We ran revTPSS on Cu2In2SSe3 (C2) (remark: doubtful: it includes the strain energy of another functional's geometry) and found that its formation energy is -0.34 eV atom⁻¹. When BaSrHfZrO6 (Pmmm) is calculated with HSE06@PBE, the calculated bandgap energy is 5.28 eV. When the $\mathrm{Zn_{Na}}$ defect in Na$_2$O$_3$Si (Cmc2$_1$) (dopant: Zn, 12.5%) is calculated with GGA-PBE (remark: doubtful), the total magnetic moment per cell is 0.371 Bohr magnetons and the largest single-site spin moment (m$_{max}$) is 0.113 Bohr magnetons. We ran GGA-PBEsol on the (1 0 0) facet of BiClO$_2$Sr (Cmcm) (11.4 Å thick layer) and found that its electron affinity is 4.35 eV. We ran PET-OMAD-S (machine-learned potential) on the (1 0 0) facet of CoHgO$_4$Pd$_2$ (C2/m) (5.9 Å thick layer) and found that its E$_{surf}$ is 1.45 J/m2. When the (1 1 1) facet of fluorite-type AuGa$_2$ (14.3 Å thick layer) is calculated with PBE+D3(BJ), the calculated bandgap energy is 0.00 eV. Experimentally, bulk AuGa2 (CaF2 type, Fm-3m) has a band gap of 0 eV (a metal, no gap). We ran PBE+D3(BJ) on the $\mathrm{Bi_{Te}}$ defect in ordered SnS$_{1.5}$Te$_{0.5}$ (P3m1) (1 out of 4) and found that its substitution energy is -0.11 eV. We ran r²SCAN on the $\mathrm{As_{Al}}^{0}$ defect in ordered Ga$_{0.5}$Al$_{0.5}$P$_{0.5}$As$_{0.5}$ (R3m) (calculated in a cell of 28 atoms) and found that its calculated maximum gap around the Fermi energy is 1.038 eV and its calculated energy of the lowest unoccupied state relative to the highest occupied state is 0.488 eV. When PtPd2 (I4/mmm) is calculated with r²SCAN, the V/N is 15.0 Å3/atom. We ran r²SCAN on Hf$_3$N$_7$Zr$_4$ (P$\bar{1}$) and found that its unit-cell parameter a is 6.431 Å, its b-axis length is 7.213 Å and its c-axis lattice parameter is 8.550 Å. We ran AM05 on the $\mathrm{Hf_{Cr}}$ defect in fcc CrH$_2$ (1 out of 8) (remark: not the ground state; doubtful: it includes the strain energy of another functional's geometry) and found that its substitution energy is -1.46 eV. When the (0 1 0) facet of thenardite-type Ag$_2$O$_4$S (11.3 Å thick layer) is calculated with r²SCAN, the E$_{surf}$ is 0.38 J/m2. We ran GGA-PBE on the (11$\bar{2}$0) facet of niccolite (AsNi) (9.1 Å thick layer) and found that its E$_{vac}$ − E$_F$ is 4.85 eV. When the $\mathrm{Zn_{Li}}$ defect in AgCl$_6$LiTc (R3) (1 out of 4) is calculated with GGA-PBE (remark: doubtful: it includes the strain energy of another functional's geometry), the substitution energy is 1.25 eV. When an atomically thin sheet of CdCl2-type Cl$_2$Co (3L) is calculated with r²SCAN+rVV10, the cleavage energy is 0.24 J/m2. We ran r²SCAN on the (0 1 0) facet of As$_2$Ga$_3$P (Imm2) (11.8 Å thick layer) and found that its electron affinity is 3.98 eV. When a film with its surfaces parallel to the (110) planes of O$_2$Si (≈9-Å-thick layer) is calculated with GGA-PBEsol, the unit-cell parameter a is 2.679 Å, the b-axis length is 5.935 Å, the average nearest-neighbour interatomic distance is 1.736 Å and the z$_{max}$ − z$_{min}$ of the atomic positions is 8.271 Å. When the (110) surface of Pt (Fm-3m) (9.7 Å film) is calculated with GGA-PBE, the density of states N(E) averaged over approximately E$_F$ ± 0.2 eV is 1.792 states/eV per atom. When Pb$_2$Se$_2$SnTe (Immm) is calculated with GGA-PBEsol, the formation energy is -0.43 eV atom⁻¹. We ran GGA-PBE on the (11$\bar{2}$0) facet of Al$_2$GaSiSr (P$\bar{3}$m1) (8.4 Å thick layer) and found that its E$_{vac}$ − E$_F$ is 3.69 eV. We ran GGA-PBEsol on the (1 0 0) facet of Fe$_2$O$_3$Sr (Cmmm) (5.8 Å thick layer) and found that its net magnetization is 1.11 μB/atom. When ordered Mo$_{0.25}$W$_{0.75}$GeSi (I4mm) is calculated with GGA-PBEsol, the V/N is 14.1 Å3/atom. We ran MACE-MPA-0 (machine-learned potential) on the (1 0 0) facet of GeIrPtSi (Pmn2$_1$) (7.2 Å thick layer) and found that its E$_{surf}$ is 1.47 J/m2. When a neutral Al vacancy (site 1 of 2) in Al2TaNbN4O2 (P1) (30-atom cell) is calculated with r²SCAN+D3(BJ)-ATM, the total magnetic moment per cell is 3 Bohr magnetons and the largest single-site spin moment (m$_{max}$) is 0.646 Bohr magnetons.